First-principles data

SnS-type monolayer of Si2SSe (Si and S above, Si and Se below), lowest form kept from a search in a 2×2 cell, on the polar form's lattice, space group P1 by r2SCAN+rVV10 (remark: not checked against measurements; the gap closes away from the polar form, so it's sensitive to the k-mesh; the gap closes, so it's sensitive to the k-mesh; only roughly relaxed, and may have returned to the polar or another known form) → energy relative to the polar phase -359.00 meV per 4-atom cell